Calculated properties

orthorhombic Cu<sub>3</sub>AsS<sub>4</sub>, substitutional lead on the copper site (site 1 of 2), 1 out of 12 / PBEsol / substitution energy 0.85 eV